Computed values

Si_db + F (site back-bonded to three Si) near the interface of a SiO$_{2}$ film on a Si(001) substrate, 0.8 Å from interface 2 on the Si side by HISS (remark: one site in one model; shallow levels aren't counted; a lower structure may be missing) → thermodynamically stable charge state across the entire band gap of Si 0.00 e
an extra Ca atom in amorphous InGaZnO4, Fermi level at mid-gap by r2SCAN+rVV10 on r2SCAN geometries (remark: not checked against measurements; a learned potential made the glass) → lowest-energy charge state 2 e
the gas-phase dissociative ionization e⁻ + InF2I → InF2 + I⁺ + 2 e⁻ by B2GP-PLYP-D3(BJ)//ωB97X-D3(BJ) (remark: not checked against measurements) → thermodynamic threshold (T = 0 K) 12.89 eV
Ge(111), with one H on each top Ge atom, etch step (*Ge)3GeF + HF(g) + HF(g) → (*Ge)2GeF2 + *GeH + HF(g) (HF breaking the Ge-Ge back bond, with a second HF as the proton's relay), 1.25 nm² cell by r2SCAN+rVV10 (remark: its k-points omit Γ, so the gap may be too wide) → vacuum-aligned lowest unoccupied level of the product slab, free of gaseous products -3.65 eV